{"compound": "BaAu8Zn4", "space_group": "C2/m", "system": "Ag substituting for Au (14-fold site), 1 in 16", "method": "DFT (r2SCAN)", "lattice parameter a [Å]": 10.82, "unit-cell parameter b [Å]": 9.349, "lattice parameter c [Å]": 5.412, "average bond length at the dopant site (14 nearest neighbors) [Å]": 3.062, "relative change in volume per atom [%]": 0.037}
{"compound": "AgAl7", "space_group": "Fm-3m", "system": "Pd substituting for Ag, 1 in 4", "method": "DFT (r2SCAN)", "lattice parameter a [Å]": 7.990, "average bond length at the dopant site (12 nearest neighbors) [Å]": 2.785, "relative change in volume per atom [%]": -1.079}
{"compound": "CdZn5Se6", "space_group": "C222", "system": "Fe substituting for Zn (site 1 of 3), 1 in 10", "method": "DFT (r2SCAN)", "lattice parameter a [Å]": 5.735, "unit-cell parameter b [Å]": 17.18, "lattice parameter c [Å]": 5.773, "average bond length at the dopant site (4 nearest neighbors) [Å]": 2.461, "relative change in volume per atom [%]": 0.141}
{"compound": "CoFeLaB2", "space_group": "No. 119", "method": "DFT (r2SCAN)", "lattice parameter a [Å]": 3.654, "lattice parameter c [Å]": 10.04}
{"compound": "InPdZr6", "space_group": "No. 200", "system": "Cd_In, 1 in every 4 substituted", "method": "DFT (r2SCAN)", "lattice parameter a [Å]": 5.548, "average bond length at the dopant site (12 nearest neighbors) [Å]": 3.111, "relative change in volume per atom [%]": -0.127}
{"compound": "Cr3Si (trichromium silicide)", "space_group": "No. 223", "system": "Pd_Si, 1 in every 8 substituted", "method": "DFT (r2SCAN)", "lattice parameter a [Å]": 4.498, "average bond length at the dopant site (12 nearest neighbors) [Å]": 2.565, "relative change in volume per atom [%]": 1.231}
{"compound": "Al2Ga4P3As3", "space_group": "No. 6", "system": "Se_P (site 1 of 3), 1 in every 6 substituted", "method": "DFT (r2SCAN)", "lattice parameter a [Å]": 6.863, "unit-cell parameter b [Å]": 3.956, "lattice parameter c [Å]": 9.690, "average bond length at the dopant site (4 nearest neighbors) [Å]": 2.548, "relative change in volume per atom [%]": 1.808}
{"compound": "BiIn2Ni8", "space_group": "No. 123", "system": "Co_Ni (site 2 of 3), 1 in every 32 substituted", "method": "DFT (r2SCAN)", "lattice parameter a [Å]": 3.701, "lattice parameter c [Å]": 11.08, "average bond length at the dopant site (12 nearest neighbors) [Å]": 2.610, "relative change in volume per atom [%]": 0.317}